{"formula": "ScNiSi3", "sg": "Cmmm", "case": "neutral interstitial Sc, supercell size: 50 atoms", "xc": "HSE", "density of states within about 0.4 eV of the Fermi energy [states/eV per atom]": 0.180}
{"formula": "PdCu8", "case": "(100) film, slab thickness ca. 12 Å, Miller indices {110} in the underlying cubic lattice, Au substitution at the outermost Cu positions", "xc": "r²SCAN", "theoretical band gap [eV]": 0.00}
{"formula": "VFePtPd", "sg": "I-4m2", "case": "neutral Pt vacancy, supercell size: 32 atoms", "xc": "r²SCAN", "remark": "doubtful", "density of states within about 0.4 eV of the Fermi energy [states/eV per atom]": 0.737, "spin polarisation in the vicinity of the Fermi level [%]": -59.79, "total spin magnetic moment of the cell [μB]": 8.7, "largest single-site spin moment (m_max) [μB]": 3.187}
{"formula": "Mg3SnSSe3", "sg": "Cm", "xc": "MN15", "onset energy of strong light absorption (abs. coeff. 10/μm) [eV]": 4.099, "reflectance R at λ = 589 nm [%]": 20.95, "n at 589 nm": 2.688, "extinction coefficient κ (λ = 589 nm)": 0.000, "n at 193 nm": 3.051, "extinction coefficient κ (λ = 193 nm)": 2.051}
{"formula": "Ac2NOCl", "sg": "P3m1", "case": "neutral interstitial N, vs. pure elements, 30 atoms/cell", "xc": "GGA-PBEsol", "E_form [eV]": 1.56}
{"formula": "MnNiF6", "sg": "R-3", "case": "(11-20) surface, 12.4 Å film", "xc": "r²SCAN", "mean NN distance [Å]": 1.814, "height difference between the highest and lowest nuclei in the film [Å]": 12.22, "min. internuclear distance [Å]": 1.718}
{"formula": "Hf2S3Se", "case": "sheet", "xc": "r²SCAN", "ionization energy [eV]": 6.37}
{"formula": "Sc4InGaN2", "sg": "P-6m2", "case": "(11-20) facet, slab thickness = 4.8 Å", "xc": "LDA", "work function φ [eV]": 3.37}
{"formula": "Nb2CoIrPb2", "sg": "P-4m2", "xc": "SevenNet-0 (machine-learned potential)", "shear modulus (VRH average) [GPa]": 19.50, "polycrystalline Young's modulus (Hill) [GPa]": 55.94, "mixing enthalpy with respect to F-43m NbIrPb and F-43m NbCoPb [meV/atom]": 16.67, "isotropic Poisson ratio (VRH)": 0.434, "aggregate compressional wave velocity V_P [km/s]": 3.772, "aggregate shear-wave velocity V_S [km/s]": 1.286}
{"formula": "CaFeCoC2", "sg": "I-4m2", "xc": "MACE-MPA-0 (machine-learned potential)", "bulk modulus [GPa]": 109}
{"formula": "Ni4AlGe", "sg": "Pmc21", "case": "neutral Al-on-Ge antisite, 24-atom cell", "xc": "LDA", "density of states within about 0.4 eV of the Fermi energy [states/eV per atom]": 0.571}
{"formula": "Sr3NBi", "sg": "Pm-3m", "case": "S on the N site, 1 out of 7", "xc": "HSE", "remark": "doubtful: it includes the strain energy of another functional's geometry", "substitutional energy [eV]": -2.12}
{"formula": "SrIrNiZn", "case": "(11-20) film, thickness ~8 Å, Pt replacing the outermost Ir atoms", "xc": "r²SCAN", "work function φ [eV]": 3.67}
{"formula": "CdI2-type VBr2", "sg": "P-3m1", "case": "sheet, 4L", "xc": "LDA", "remark": "not the ground state", "largest single-site spin moment (m_max) [μB]": 2.529}
{"formula": "Zr3O", "sg": "P6322", "xc": "GGA-PBEsol", "density of states within about 0.2 eV of the Fermi energy [states/eV per atom]": 0.706}
{"formula": "CsAc2F7", "sg": "Cmmm", "case": "(100) facet, slab thickness = 11.6 Å", "xc": "HSE", "theoretical band gap [eV]": 7.45}
{"formula": "Ca3Mg4Sc", "sg": "P4/mmm", "case": "(110) facet, slab thickness = 5.3 Å", "xc": "HSE", "work function φ [eV]": 3.10}
{"formula": "RuRhCoAl3", "sg": "P4mm", "xc": "HSE", "density of states within about 0.4 eV of the Fermi energy [states/eV per atom]": 0.207}
{"formula": "BaBi4O6Cl2", "sg": "I4/mmm", "xc": "optB86b-vdW", "density of states within about 0.4 eV of the Fermi energy [states/eV per atom]": 0.155}
{"formula": "LaFeAl2O6", "sg": "R3", "xc": "PET-OMat-S (machine-learned potential)", "remark": "not the ground state", "shear modulus (VRH average) [GPa]": 99.33, "polycrystalline Young's modulus (Hill) [GPa]": 250.4, "elastic modulus C11 [GPa]": 342.2, "elastic modulus C12 [GPa]": 118.6, "elastic modulus C13 [GPa]": 86.98, "elastic modulus C33 [GPa]": 303.8}
{"formula": "LaPt2SnP", "sg": "P4/nmm", "case": "(110) surface, 8.9 Å film", "xc": "HISS", "remark": "doubtful: it includes the strain energy of another functional's geometry", "specific surface energy [J m⁻²]": 1.03}
{"formula": "monoclinic ZnMoO4", "case": "W on the Zn site, 1 out of 4", "xc": "r2SCAN+D3(BJ)", "substitutional energy [eV]": 0.52}
{"formula": "Mg5Al9", "sg": "R-3m", "case": "neutral Al vacancy (site 3 of 3), in the magnesium-rich limit, using a cell of 56 atoms", "xc": "PET-OMat-S (machine-learned potential)", "E_form [eV]": 0.55}
{"formula": "ScPd5Te", "sg": "P4/mmm", "xc": "LDA", "density of states within about 0.4 eV of the Fermi energy [states/eV per atom]": 0.388}
{"formula": "MgCd2Te3", "sg": "Cmc21", "case": "(110) facet, slab thickness = 4.5 Å", "xc": "GAM", "EA [eV]": 3.25}
{"formula": "Zr2NiAl8", "sg": "P4/mmm", "case": "neutral Zr vacancy, supercell size: 33 atoms", "xc": "HSE", "density of states within about 0.4 eV of the Fermi energy [states/eV per atom]": 0.277}
{"formula": "Mg6SiO8", "sg": "Fm-3m", "case": "Au on the Mg site, 1 out of 12", "xc": "PBEsol+D3", "remark": "doubtful", "total spin magnetic moment of the cell [μB]": 0.500, "largest single-site spin moment (m_max) [μB]": 0.244}
{"formula": "SbGaSe2Te", "case": "sheet", "xc": "r²SCAN", "remark": "doubtful", "ionization energy [eV]": 5.83}
{"formula": "Pd2Zn3Al2", "sg": "C2/m", "xc": "PET-OMat-S (machine-learned potential)", "shear modulus (VRH average) [GPa]": 41.58, "polycrystalline Young's modulus (Hill) [GPa]": 111.5, "isotropic Poisson ratio (VRH)": 0.340, "aggregate compressional wave velocity V_P [km/s]": 4.784, "aggregate shear-wave velocity V_S [km/s]": 2.354, "Debye characteristic temperature from elastic data [K]": 321.7}
{"formula": "MgLaSn", "sg": "P4/nmm", "case": "(100) facet, slab thickness = 13.8 Å", "xc": "r2SCAN+SOC", "specific surface energy [J m⁻²]": 0.96}
{"formula": "Nb13W3", "sg": "Amm2", "case": "neutral Nb vacancy (site 2 of 7), 32-atom cell, Nb-rich", "xc": "r²SCAN", "E_form [eV]": 3.04}
{"formula": "Y2IrRh", "sg": "P4/mmm", "case": "neutral antisite Ir on the Rh sublattice, vs. pure elements, 32 atoms/cell", "xc": "r2SCAN+SOC", "E_form [eV]": 0.07}